| Crystal | Case | Functional | Remark | O vacancy filling energy relative to ½N2 (q = 0 empty, q = -1 filled, EF at the CBM, negative if exothermic) [eV] | O vacancy filling energy relative to ½N2 (q = +2 empty, q = -1 filled, EF at the CBM, negative if exothermic) [eV] |
|---|---|---|---|---|---|
| low-density amorphous InGaZnO4 (5.53 g/cm³) with one O atom replaced by N | fourfold-coordinated O site, originally 1.82 Å from Zn, 1.90 Å from Ga, 2.21 and 2.49 Å from two In | r2SCAN | a learned potential made the glass; not checked against measurements, and a related check on crystals missed; one site in one model | -0.26 | -0.25 |